Simulation summary

We ran r²SCAN on BaGdO2 [R-3m] and found that its shear modulus is 64 GPa and its Young's modulus is 159 GPa.

When LiHfIrSn [F4̄3m, no. 216] is calculated with r²SCAN, the shear modulus is 82.1 GPa and the Young's modulus is 210 GPa.

We ran r²SCAN on LiGaSi2O6 [C2/c] and found that its shear modulus is 70 GPa and its Young's modulus is 178 GPa.

We ran r²SCAN+U on CaCdMn11Al7Si11O44(AsO4) [P1] and found that its shear modulus is 86 GPa and its Young's modulus is 221 GPa.

We ran r²SCAN+U on K₁₄Ni₈Sn₉O₃₂ [P1, no. 1] and found that its shear modulus is 53 GPa and its Young's modulus is 135 GPa.

We ran r²SCAN on TiNb₃O₆ [R3̄, no. 148] and found that its shear modulus is 79 GPa and its Young's modulus is 205 GPa.

We ran r²SCAN+rVV10 on PbCdZn₄BeIn₈Se₂₀ [P1, no. 1] and found that its shear modulus is 20 GPa and its Young's modulus is 51 GPa.

When Sr₃MgAu₅ [Pmmn, no. 59] is calculated with r²SCAN, the shear modulus is 17 GPa and the Young's modulus is 47 GPa.